First-principles data

When an N atom (in C8H26N4Sn; bonded to H, 2 C and Sn) of reacted Sn(NMe2)4 (turned into C8H26N4Sn (with H2 from the slab, on O)) on α-quartz SiO2(0001) with a geminal silanol density of 9.7 nm⁻² (surface concentration Γ = 0.70 nm⁻²) is calculated with HSE06 ΔSCF on r2SCAN+rVV10 geometries (remark: its lab check passed, but had no case like this; other products may be lower), the N 1s XPS binding energy referred to the vacuum level of the surface before adsorption and calibrated to a single measured peak is 406.35 eV.
When a surface N atom (bonded to 2 H and Si, and to In of the adsorbate; donating 2 H bonds to N; 0.1 Å below the adsorbate-free surface's top heavy atom) beside intact adsorbed InCl3 on β-Si3N4(0001) with 6.0 NH2 and 6.0 NH per nm² (coverage 0.67 per nm²) is calculated with HSE06 ΔSCF on r2SCAN+rVV10 geometries (remark: its lab check passed, but had no case like this), the N 1s XPS binding energy referred to the vacuum level of the surface before adsorption and calibrated to a single measured peak is 402.91 eV and the ΔE_B(N 1s) relative to the substrate line is 2.47 eV.